Simulation summary

LaTiGe (lanthanum titanium germanide) (P4/nmm)
functional: DFT (PBE)
net moment: 0.05 μB/atom

Nb2VO6 (P42/mnm)
functional: PBE+U
net moment: 0.00 μB/atom

VSnS₄ (vanadium tin sulfide) (P3m1)
functional: DFT-LDA
net moment: 0.17 μB/atom

BaNiSe₂ (barium nickel selenide) (R-3m), biaxially strained by +1% in the (0001) plane
functional: DFT (PBEsol)
net moment: 0.00 μB/atom

Fe₂Sr₃O₅Br₂ (I4/mmm), biaxially strained by +1.5% in the (001) plane
functional: optB88-vdW
remark: not the ground state
net moment: 0.65 μB/atom

Cs2Ni2O3 (P21/c)
functional: r2SCAN meta-GGA
net moment: 0.00 μB/atom

ZrCoSi (zirconium cobalt silicide) (Pnma)
functional: DFT (PBE)
net moment: 0.00 μB/atom

FeLiSb₂O₇ (C2)
functional: PBE+U
net moment: 0.00 μB/atom